WReB4 in Pmma; r2SCAN; formation energy -0.41 eV per atom
Mn2PtTiO6 in R3; r2SCAN+U; net magnetic moment 0.00 μB per atom
Sr2Co2O5 in Cc; r2SCAN; density 5.17 g/cm³; energy above competing phases 31 meV/atom; cohesive energy 5.13 eV/atom
MnAg2Au2 in C2/m; PBE; net magnetic moment 0.83 μB per atom
CeCoPa2O8 in I4/mmm; r2SCAN+U; density 8.69 g/cm³
Sr4Fe2Ti2O11 in Cc; r2SCAN; formation energy -2.94 eV per atom
Ba2ZnSe2F2 in P-4m2; r2SCANh; net magnetic moment 0.00 μB per atom
CaHgSi in P63/mmc; r2SCAN+rVV10; net magnetic moment 0.00 μB per atom
Li3TcO4 in I-42m; r2SCAN; Bader charge of O -1.21 e
IrBrF5 in P-1; r2SCAN; calculated least direct gap 0.81 eV
Os3C4O4I8 in P-1; r2SCAN+rVV10; density 5.57 g/cm³; cohesive energy 4.60 eV/atom
WMo2Rh6Zn in P2_1/m, without spin polarization; r2SCAN; calculated band gap 0.00 eV